Computed values

Q: What does DFT-r2SCAN give for Hf1 P2 S6 (space group P42/m) (T = 300 K)?
A: The lattice thermal conductivity along the a axis is 1.5 W/(m K), the κL along b is 1.5 W/(m K) and the c-axis lattice thermal conductivity is 1.2 W/(m K).

Q: What does DFT-r2SCAN give for half-Heusler YAuSn (space group F-43m) (T = 300 K)?
A: The lattice thermal conductivity is 5.7 W/(m K), the phonon thermal conductivity of the isotopically pure crystal is 5.7 W/(m K), the lattice thermal conductivity at a grain size of 100 nm is 2.9 W/(m K), the lattice thermal diffusivity is 3.6 mm²/s, the volumetric heat capacity at constant volume is 1.60 MJ/(m³ K) and the specific-heat-weighted anharmonic phonon linewidth in percent of frequency is 0.97.

Q: What does r2SCAN+rVV10 give for Br2 Nb1 Se2 (space group C2/m) (T = 600 K)?
A: The lattice thermal conductivity is 1.8 W/(m K), the phonon thermal conductivity of the isotopically pure crystal is 1.8 W/(m K), the lattice thermal conductivity at a grain size of 100 nm is 1.3 W/(m K), the lattice thermal diffusivity is 1.1 mm²/s, the volumetric heat capacity at constant volume is 1.58 MJ/(m³ K) and the specific-heat-weighted anharmonic phonon linewidth in percent of frequency is 3.4.

Task: estimate the r2SCAN+U result for F6 Ga1 V1 (space group R-3) (T = 300 K).
Answer: lattice thermal conductivity 9.8 W/(m K), phonon thermal conductivity of the isotopically pure crystal 9.8 W/(m K), lattice thermal conductivity at a grain size of 100 nm 7.3 W/(m K), lattice thermal diffusivity 3.5 mm²/s, volumetric heat capacity at constant volume 2.81 MJ/(m³ K) and specific-heat-weighted anharmonic phonon linewidth in percent of frequency 2.2

Task: estimate the DFT-r2SCAN result for Nb1 Rh3 (space group Pm-3m) (T = 600 K) (remark: metallic, and in good metals electrons carry most of the heat; by r2SCAN, their part is 86 W/(m K) at 300 K; the lattice part leaves out scattering by electrons, so may be too high).
Answer: lattice thermal conductivity 14 W/(m K), phonon thermal conductivity of the isotopically pure crystal 14 W/(m K), lattice thermal conductivity at a grain size of 100 nm 11 W/(m K), lattice thermal diffusivity 4.9 mm²/s, volumetric heat capacity at constant volume 2.82 MJ/(m³ K) and specific-heat-weighted anharmonic phonon linewidth in percent of frequency 0.72

Task: estimate the DFT-r2SCAN result for DyOF (space group R-3m) (at 300 K).
Answer: lattice thermal conductivity 6.9 W/(m K), phonon thermal conductivity of the isotopically pure crystal 6.9 W/(m K), lattice thermal conductivity at a grain size of 100 nm 4.8 W/(m K), lattice thermal diffusivity 2.6 mm²/s, volumetric heat capacity at constant volume 2.65 MJ/(m³ K) and specific-heat-weighted anharmonic phonon linewidth in percent of frequency 2.7

Q: What does DFT-r2SCAN give for KSmF4 (space group Pnma) (at 600 K)?
A: The lattice thermal conductivity is 1.6 W/(m K), the phonon thermal conductivity of the isotopically pure crystal is 1.6 W/(m K), the lattice thermal conductivity at a grain size of 100 nm is 1.4 W/(m K), the lattice thermal diffusivity is 0.58 mm²/s, the volumetric heat capacity at constant volume is 2.76 MJ/(m³ K) and the specific-heat-weighted anharmonic phonon linewidth in percent of frequency is 7.1.

Q: What does DFT-r2SCAN give for P2 Pt1 (space group Pnnm) (T = 600 K)?
A: The lattice thermal conductivity along the a axis is 30 W/(m K), the κL along b is 32 W/(m K) and the c-axis lattice thermal conductivity is 42 W/(m K).